Calculated properties

[HSE06 with spin-orbit coupling] BiZnO2Cl (P2_1/m, No. 11): excess of the least direct gap over the band gap with spin-orbit coupling in HSE06 = 0.38 eV